## Si(001)-2×1 with all other surface sites capped by H, band of the symmetric Si-H stretch of SiH2 bonded to Cl and Ge (one mode per cell) at the reacting site after the step SiH2Cl2(g) → SiH2Cl* + Cl* (at the two atoms of one dimer (bare Si and bare Ge)), 2.4 nm² surface cell
r2SCAN+rVV10 results
remark: not checked against measurements; this method's intensities are noisy on Si and Ge, and weak ones by twofold or more; the product may have lower forms
IR intensity per cell from the dynamic dipole normal to the surface: 0.2 km/mol

## amorphous SiO2 with a surface OH density of 4.1 nm⁻², band of the bend of CH bonded to two C (mixed with the C-C stretch of CH bonded to two C; the highest in wavenumber of 6 such; one mode per cell) at the reacting site after the step O-H* + SiPh(OMe)3 → O-SiPh(OMe)2* + MeOH, 1.5 nm² surface cell
PBEsol results
remark: not checked against measurements; one small patch, and a learned potential made the glass; the product may have lower forms
IR intensity per cell from the dynamic dipole normal to the surface: 0.2 km/mol